| formula | space group | system | method | remark | result |
|---|---|---|---|---|---|
| Co6Pd intermetallic | P-3m1 | +1.5% equibiaxial strain in (0001) | PBEsol | doubtful | density of states within about 0.4 eV of the Fermi level 0.979 states/eV per atom; spin polarisation near the Fermi level -55.92 % |
| titanium palladium telluride (TiPdTe4) | P2/m | - | LDA | - | density of states within about 0.4 eV of the Fermi level 0.642 states/eV per atom |
| ordered ZrMo0.5W0.5Fe4 | P3m1 | - | PBEsol | doubtful | density of states within about 0.4 eV of the Fermi level 1.281 states/eV per atom; spin polarisation near the Fermi level 2.93 %; largest spin moment on one atom 1.224 μB |
| ZrCoAs | P42/mmc | - | RPBE | - | density of states within about 0.4 eV of the Fermi level 0.738 states/eV per atom; energy relative to the F-43m order 429.3 meV/atom |